Task: estimate the vdW-DF-cx result for Cu3GeO4 [#8] (lattice parameters set to Sn3GeO4 values).
Answer: mean density of states in a window of roughly ±0.2 eV centred on EF 0.797 states/eV per atom and max. atomic spin moment ms 0.008 μ_B